Simulation summary

crystal & case & functional & remark & result \\
\hline
bare Mo(110) surface & reaction CoCp2 → Co(C5H5)* + C5H5* (CoCp2 = bis(cyclopentadienyl)cobalt), 1.12 nm² cell, gas at 10 Pa & transition-state theory on r2SCAN+rVV10 & this method missed its lab check on sticking probabilities; crowded by its periodic images; from a constrained structure, not a true saddle; the adsorbed molecule has a nearly broken bond; with estimated vibrations & log10 of the frequency factor for reaction of the adsorbed molecule in s⁻¹ at 250 °C 13.2; log10 of the first-order rate constant for reaction of the adsorbed species, in s⁻¹, at 250 °C -1.5 \\
amine-functionalized monoclinic HfO$_{2}$(001) bearing 3.8 bridging NH$_{2}$ and 3.8 bridging OH groups per square nanometer & reaction Ru(EtCp)2 → Ru(EtCp)* + EtCp* (Ru(EtCp)2 = bis(ethylcyclopentadienyl)ruthenium), 1.06 nm² cell, gas at 10 Pa & transition-state theory on ωB97M-V//r2SCAN+rVV10 & r2SCAN+rVV10 missed its lab check on sticking probabilities; a lower path may exist; crowded by its periodic images; the product can fall back, so it assumes a further step that takes 1 s; the slab has a lower form; with estimated vibrations & base-10 logarithm of the per-site net rate in s⁻¹ at 150 °C, assuming no competing reactions -36.5; base-10 logarithm of the per-site net rate in s⁻¹ at 250 °C, assuming no competing reactions -32.2; base-10 logarithm of the per-site net rate in s⁻¹ at 350 °C, assuming no competing reactions -29.2; base-10 logarithm of the per-site net rate in s⁻¹ at 450 °C, assuming no competing reactions -27.1 \\